GGA-PBEsol run on Ca-substituted perovskite SrTiO3 (4 Ca on Sr sites per 8 formula units), one quasi-random cell, (001) film clamped to the lattice of LaNiO3, space group Pm (remark: not checked against measurements; for one orientation of the dopants) finished: mean in-plane stress (positive if tensile) = -4.6 GPa, imposed biaxial strain (positive if tensile) = -1.75 %